Computed values

With PBEsol on r²SCAN geometries, we obtain for B on Mo's site in amorphous Mo2C (mean over sites) (remark: not checked against measurements; a learned potential made the glass) a substitution energy (against bulk B and bulk Mo) of 0.91 eV.

Calculations on the gas-phase abstraction Rh(EtCp)(cod) + H → Rh(cyclo[C(CH2CH2)CHCHCHCH])(cod) + H2 (cod: 1,5-cyclooctadiene) with PBE0-D3(BJ)//ωB97X-D3(BJ) (remark: the same calculation in ωB97M-V missed its lab check on transition metals' reaction enthalpies) yield a reaction enthalpy at 298 K of -6.3 kJ/mol.

Calculations on the third transition state of the Si-N bond rupture mechanism in the wet etching of SiCN by aqueous H2F3⁻ (cluster model Si(CH3)2(NH2)-NHSiH3) (3 further explicit waters, etchant at 1 mol/L, associative path; at this point: Si-F forms) with B3LYP-D4/C-PCM yield a Si-N distance (bond to the leaving group) of 1.953 Å, a magnitude of the imaginary frequency of 129 cm-1, a Si-F distance (forming bond) of 2.388 Å and an angle between the forming bond and the bond to the leaving group of 73 degrees.

With r²SCAN+rVV10, we obtain for rock salt AlN with Ca on 6.25% of the cation sites and compensating vacancies on 2.08% of the N sites (stress-free, one quasi-random Al45Ca3N47 cell) a volume per cation site of 17.24 Å³.

Calculations on a gas-phase ligand-exchange intermediate (reactants ScBr3 + Al(C2H5)3, products Sc(C2H5)Br2 + Al(C2H5)2Br) (singlet state, after bond formation but before bond cleavage) with PBE0-D3(BJ)//ωB97X-D3(BJ) (remark: not checked against measurements) yield an enthalpy at 298 K relative to the separated reactants of -157.9 kJ/mol.

Calculations on the band of the skeletal bend at N bonded to two C, Ir and Ti (mixed with the symmetric Ti-N stretch of N bonded to two C, Ir and Ti; rock of CH3 bonded to N; the higher in wavenumber of 2 such; one mode per cell) at the reacting site after the step Ti(NMe2)4 → Ti(NMe2)3* + NMe2* on clean Ir(111) surface (1.0 nm² per periodic cell) with GGA-PBEsol (remark: not checked against measurements; the product may have lower forms) yield an infrared intensity (per cell, field normal to the surface) of 4.1 km/mol.

With rev-vdW-DF2, we obtain for NH2(ads) → NH(ads) + H(ads) on Rh(211) with a preadsorbed NH density of 9.4 nm⁻² (slab cell with a surface area of 1.07 nm²) a N-H distance in the transition state (breaking bond) of 1.79 Å, a magnitude of the transition state's imaginary frequency (rigid slab) of 687 cm-1, a net Bader charge on the adsorbate in the transition state of -0.46 e and a zero-point correction to the forward barrier of -0.22 eV.

With transition-state theory on r²SCAN+rVV10, we obtain for the reaction O-GeCl3* + H2O → O-GeCl2(OH)* + HCl (co-reactant's ligand exchange; following O-H* + GeCl4 → O-GeCl3* + HCl; the grafted Ge is bonded to one O of the surface) on α-cristobalite SiO2(101) with a single-silanol density of 4.9 nm⁻² (A_cell = 1.63 nm²) (remark: this method missed its lab check on barriers) a log10 of the rate of crossing the barrier in s⁻¹ (from the gas at 1 Torr, per free site, 100 °C) of 0.7, a log10 of the rate of crossing the barrier in s⁻¹ (from the gas at 1 Torr, per free site, 200 °C) of 0.6, a log10 of the rate of crossing the barrier in s⁻¹ (from the gas at 1 Torr, per free site, 300 °C) of 0.5, a log10 of the rate of crossing the barrier in s⁻¹ (from the gas at 1 Torr, per free site, 400 °C) of 0.4, a log10 of the rate constant of crossing the barrier in s⁻¹ (from the adsorbed state, 100 °C) of 2.4 and a log10 of the rate constant of crossing the barrier in s⁻¹ (from the adsorbed state, 200 °C) of 4.1.

Calculations on CF4 adsorbed on fluorinated bixbyite In2O3(111) with 3.4 bridging F per nm² (molecular adsorption, coverage 0.56 nm⁻²) with HSE06-D3//r²SCAN+rVV10 (remark: not checked against measurements) yield an adsorption energy (negative if bound) of -0.27 eV.

Calculations on Ti on Al's site next to Zr on Al's site in wurtzite AlN in P63mc (charge +1, spin 1/2, about Cs symmetry, nucleus: Ti with 4 N at 1.94 to 2.07 Å, part of the defect and with the most spin) with PBEsol on HSE06 geometries yield a net spin on the atom (in its Voronoi cell) of 0.662 electrons.

With PBE0-D3(BJ)/SMD//B3LYP-D4, we obtain for the aqueous oxidation of the Ge-Ge bond of GeH3-GeH3 (a cluster model of germanium) by H2O2 with HCl (microsolvated by 3 additional waters, 1 M etchant with its components preassociated, oxidation in a single step) (remark: this method missed its lab check) a Gibbs energy of the reactant complex relative to the separated reactants (25 °C) of 26.1 kJ/mol, a Gibbs energy of the transition state relative to the separated reactants (2 Ge-O bonds form, Ge-Ge breaks, O-O breaks and H transfer, 25 °C) of 135.1 kJ/mol and a Gibbs energy of the product complex relative to the separated reactants (25 °C) of -326.9 kJ/mol.

With r²SCAN+rVV10 with spin–orbit coupling, we obtain for Ti_Se point defect in suspended monolayer InSe (remark: the same atoms are lower as another defect; such values missed their lab check) a transition level above valence band (0/-1) of 2.03 eV, a transition level below conduction band (0/-1) of 0.02 eV and a transition level relative to the vacuum level (0/-1) of -4.21 eV.

Calculations on the band of the C-O stretch of CO bonded to W (the lower in wavenumber of 2 such; 2 modes per cell) at the reacting site before the step W(CO)5* → W(CO)4* + CO* (earlier: W(CO)6 dissociates at its bond to CO) on clean Ru(0001) surface (1.0 nm² per periodic cell) with r²SCAN+rVV10 yield a mean length of the stretching bonds of 1.146 Å and a Cartesian force constant between the bond's two atoms (along the bond) of 102.1 eV/Å².

With r2SCAN meta-GGA, we obtain for an O atom (bonded to 3 In and 1 Zn at 2.06 to 2.55 Å) in amorphous InGaZnO4 (cooled at 3 K/ps) (defect-free, quenched sample 6) (remark: such values missed their lab check; a learned potential made the glass) a quadrupole coupling C_Q of ¹⁷O of 1.75 MHz and a field-gradient asymmetry η of 0.38.

Calculations on vacancy-mediated zinc diffusion in hexagonal V2AlC in P63/mmc, hexagonal (substitutional on the Al site, paired with V_Al) with r2SCAN meta-GGA yield a magnetic moment of Zn (in the lowest state) of 0 μB, a relaxation volume (in the lowest state) of -1.2 Å³, a shortest Zn-V distance (in the lowest state) of 2.73 Å and a shortest Zn-Al distance (in the lowest state) of 2.86 Å.

Calculations on Si absorbed interstitially just under the (110) surface of Nb (1.6 Si nm⁻², minimum-energy site for 2.15 Å ≤ depth ≤ 4.3 Å) with rev-vdW-DF2 (remark: metastable, as a structure with a displaced host atom lies lower) yield a vibrational frequency of Si in the fixed host (lowest of three modes) of 358 cm⁻¹, a vibrational frequency of Si in the fixed host (middle of three modes) of 373 cm⁻¹ and a vibrational frequency of Si in the fixed host (highest of three modes) of 500 cm⁻¹.

With rev-vdW-DF2, we obtain for Al(CH3)2 adsorbed on Al-terminated θ-CuAl2(001) precovered with 9.6 Cl per nm² (1.46 nm² cell) (remark: the surface itself rearranges; the layer rearranges into a lower form than its reference; the layer has a lower arrangement that the search missed; may include a further rebuilding of the surface) a net Bader charge on the adsorbate of 0.88 e, a work function change on adsorption of -0.24 eV and a highest harmonic wavenumber of the adsorbate of 3020 cm-1.

Calculations on N trapped at a vacancy of C in Ta2C in P-3m1 (N next to 6 Ta, including the vacancy's formation, N taken from N2 gas, removed C referred to the pure element) with RPBE on rescaled r²SCAN geometries (remark: not checked against measurements) yield a solution energy (without zero-point energy) of -0.36 eV and a solution energy (with zero-point energy from r2SCAN) of -0.33 eV.

With r²SCAN+rVV10, we obtain for a Si atom (in C4H12N2Si; bonded to 2 N, and to N of the surface) of the adsorbed product of the step N-SiH(NMe2)2* + H → N-Si(NMe2)2* + H2 (earlier: SiH(NMe2)3 binds at N-H and loses NMe2 as HNMe2) on β-Si3N4 (0001) facet functionalized with NH2 at 6.0/nm² and NH at 6.0/nm² (coverage 0.67 × 10¹⁴ cm⁻²) (remark: the product may have lower forms) a shortest bond length Si-N of 1.73 Å, a longest bond length Si-N of 1.74 Å, a bond length Si-N (to the surface) of 1.72 Å and a height above the adsorbate-free surface's top heavy atom of 1.5 Å.

With ωB97M-V//r²SCAN+rVV10, we obtain for the ligand transfer F* + TiCl4 → Cl* + TiFCl3, which hands Cl to a top Ca atom (originally bonded to 7 F) on CaF2(111) (1.52 nm² cell) (remark: not checked against measurements) an adsorption energy before reaction (negative if bound) of -1.08 eV, a reaction energy (from the separated reactants to the separated products) of -0.44 eV, a reaction energy (from the separated reactants to the adsorbed products, before desorption) of -1.51 eV and a desorption energy of the gaseous product of 1.06 eV.

Calculations on a complex of a lanthanum atom occupying a hafnium lattice site and a tungsten atom occupying a hafnium lattice site in monoclinic HfO2 in P21/c, monoclinic (charge 0, spin 1/2, about C1 symmetry, nucleus: Hf with 7 O at 2.04 to 2.39 Å, 3.47 Å from the atom with the most spin) with DD-PBE0 on HSE06 geometries (remark: hardly checked against measurements for such a metal; the isotropic part lacks core polarization) yield an isotropic ¹⁷⁷Hf hyperfine coupling a of 6.93 MHz and an axial ¹⁷⁷Hf hyperfine coupling b (A∥ = a + 2b) of 0.66 MHz.

With HSE06 on r²SCAN geometries, we obtain for an O atom (bonded to 1 In and 2 Ga; 2.85 Å from the defect) at an O vacancy holding one H (charge -1; as H on metal; the missing O was bonded to 1 In and 2 Ga; nearest metals In at 1.9 Å, Ga at 2.0 Å, Ga at 2.8 Å, Ga at 3.5 Å and Ga at 3.6 Å) in In-Ga-O in the amorphous phase (In:Ga at. ratio 1:5) (remark: such values missed their lab check; a learned potential made the glass; it may ionize in a larger cell; metals trap two of the electrons, and in HSE06 such forms are almost never as stable as charge +1) a quadrupole coupling C_Q of ¹⁷O of 4.85 MHz.

With RPBE//rev-vdW-DF2, we obtain for SiH3CH3 coadsorbed with a pre-existing N(CH3)2 adlayer (3.7 per nm²) on Si-terminated C54-TiSi2(111) (slab cell with a surface area of 1.36 nm²) (remark: the same calculation in rev-vdW-DF2 missed its lab check on clean surfaces; it binds differently on the clean surface) a change in adsorption energy from the clean surface (positive if weaker) of -0.04 eV.

Calculations on a complex of a fluorine atom occupying an oxygen lattice site and a hafnium atom occupying an aluminum lattice site in sapphire (Al2O3) (ground-state structure at each charge state q) with HSE06 hybrid DFT (remark: the supercell may bias an open shell's anisotropy; not checked against measurements) yield a slope of the formation energy with tensile biaxial strain in the (001) plane (charge -1, Fermi level at the valence band top) of -521 meV/%, a slope of the formation energy with tensile strain under uniaxial stress along [100] (charge -1, Fermi level at the valence band top, minimum over orientations) of -215 meV/% and a slope of the formation energy with tensile strain under uniaxial stress along [100] (charge -1, Fermi level at the valence band top, maximum over orientations) of -120 meV/%.

With r2SCAN meta-GGA, we obtain for N_O point defect close to the interface of amorphous HfO2 on amorphous SiO2 (d = 1.3 Å from interface 1 into a-HfO2, local coordination 3 × Hf) (remark: one site in one model; shallow levels aren't counted; includes a wider rearrangement of the stack; a more oxidized form may be more stable) a stable charge with the Fermi level at the VBM of amorphous HfO2 of 5 e and a stable charge with the Fermi level at the CBM of amorphous HfO2 of -1 e.

With ωB97X-D3(BJ), we obtain for the saddle point for the gas-phase ReF6 + Zn(C2H5)2 → Re(C2H5)F5 + Zn(C2H5)F ligand-exchange reaction (along the doublet reaction coordinate) a Re-F distance (breaking bond) of 1.85 Å, a Re-F Mayer bond order (breaking bond) of 0.98, a Zn-C distance (breaking bond) of 1.99 Å, a Zn-C Mayer bond order (breaking bond) of 0.82, a Re-C distance (forming bond) of 3.09 Å and a Re-C Mayer bond order (forming bond) of 0.22.

Calculations on an O atom (neighbours In at 2.06 Å (which has 6 O), In at 2.08 Å (5 O), In at 2.14 Å (6 O); 3.62 Å from the defect) at an O vacancy (charge 0; the missing O was bonded to 4 Zn; nearest metals Zn at 1.5 Å, Zn at 1.6 Å, Zn at 1.7 Å, Zn at 2.9 Å and Zn at 3.2 Å) in amorphous InGaZnO_x (In/Ga/Zn molar ratio 5/1/6) with LAK ΔSCF on r²SCAN geometries (remark: not checked against measurements; a learned potential made the glass) yield a core-level O 1s binding-energy shift (relative to its element's mean in the defect-free film) of -0.31 eV.

With LAK ΔSCF on r²SCAN geometries, we obtain for the metal atom (of those within 4 Å) whose 1s level changes most at interstitial H (charge +1) in amorphous InGaZnO_x (In/Ga/Zn molar ratio 1/2/1) (remark: not checked against measurements; a learned potential made the glass; without the cell's charged background, about 0.2 eV higher per unit of positive charge; some sites include a lasting rearrangement of the glass) a core-level In 3d binding-energy shift (relative to its element's mean in the defect-free film, lowest of 10 sites where that is In) of 0.08 eV, a core-level In 3d binding-energy shift (relative to its element's mean in the defect-free film, highest of 10 sites where that is In) of 1.05 eV, a core-level In 3d binding-energy shift (relative to its element's mean in the defect-free film, mean over the 4 sites where it's bonded to 5 O) of 0.68 eV, a core-level In 3d binding-energy shift (relative to its element's mean in the defect-free film, mean over the 5 sites where it's bonded to 6 O) of 0.20 eV, a core-level Zn 2p binding-energy shift (relative to its element's mean in the defect-free film, mean over 13 sites where that is Zn) of 0.28 eV and a core-level Zn 2p binding-energy shift (relative to its element's mean in the defect-free film, lowest of 13 sites where that is Zn) of -0.41 eV.

With r2SCAN meta-GGA, we obtain for the Si-O pair (Si on Mo's site and interstitial O) in Mo in Im-3m (108-site supercell, 1.73 Å apart, sharing no host neighbours, O beside 5 Mo) (remark: not checked against measurements; the interaction reaches far, so further shells and periodic images may matter) a binding energy (positive if they attract) of 0.871 eV.

Calculations on Si-site-doped SiGe (F-43m) with 7.3×10²⁰ Cd atoms per cm³ (3.12% of that sublattice) (ordered alloy, periodically repeated neutral dopants, lattice constants fixed at the undoped r2SCAN values, no SOC) with HSE06 on r²SCAN geometries (remark: not checked against measurements; its carriers are neither clearly free nor bound; the valence band edge is ill-defined) yield a calculated mean energy of the minority-spin impurity band in the gap (above the valence band edge) of 0.40 eV, a calculated bottom of the minority-spin impurity band in the gap (above the valence band edge) of 0.23 eV, a calculated top of the minority-spin impurity band in the gap (above the valence band edge) of 0.60 eV, a filling of the minority-spin impurity band in the gap of 0.0 %, a share on Cd of the minority-spin impurity band in the gap of 13 % and a share on Cd's neighbors of the minority-spin impurity band in the gap of 33 %.

With binary-encounter-Bethe (BEB) theory on G0W0 levels//ωB97X-D3(BJ), we obtain for gaseous Sn(O2CH) (name: (formato)tin) (remark: not checked against measurements) a total electron-impact ionization cross section at 8 eV of 0.276 Å², a total electron-impact ionization cross section at 10 eV of 0.820 Å², a total electron-impact ionization cross section at 12 eV of 1.40 Å², a total electron-impact ionization cross section at 15 eV of 2.52 Å², a total electron-impact ionization cross section at 20 eV of 4.44 Å² and a total electron-impact ionization cross section at 30 eV of 7.05 Å².

Calculations on ruthenium in an interstitial position in tetragonal Al2SbAs in P-4m2, tetragonal (ordered phase of the alloy) with HSE06 hybrid DFT (remark: a lower state may be missing; this method missed its lab check) yield a lowest stable charge of 0.00 e.